Computed values

HSE06 with spin-orbit coupling where it matters, over all directions predicts that AgZn2GaSe4 in I-42m has a me* of 0.13 m_0.
HSE06 with spin-orbit coupling where it matters, over all directions gives CuInSnS4 in Imma a me* of 0.44 m_0.
HSE06 with spin-orbit coupling where it matters, over all directions gives hafnium silicate in I4_1/amd a me* of 2.22 m_0.
HSE06 without spin-orbit coupling, over all directions gives strontium gallium tantalate in I4/m (carriers: electrons) a me* of 1.40 m_0.
r2SCAN, without spin-orbit coupling, over all directions predicts that MgAl2GeN4 in I-42m has a me* of 0.34 m_0.
HSE06 with spin-orbit coupling where it matters gives Hg3SbBr2Cl in Pm (carriers: both) a me* of 0.20 m_0.
HSE06 without spin-orbit coupling, over all directions predicts that Ba2SrUO6 in P2_1/c (carriers: electrons) (remark: or more) has a me* of 50.00 m_0.
r2SCAN, without spin-orbit coupling, over all directions predicts that ZnHfN2 in P3m1 has a me* of 1.04 m_0.